Calculated properties

DFT-PBEsol gives CdFeTl5 [Ama2] a volume of 24.5 Å³ per atom.
DFT-PBEsol gives Ag2In2STe3 [C2] (at 1.5 gigapascals) a volume of 29.5 Å³ per atom.